Computed values

Formula & Space group & Functional & Energy relative to the composition-weighted average of BaO and BaS in their P63/mmc forms [meV/atom] \\
\hline
Ba2OS & Pnnm & r2SCAN & 113.0 \\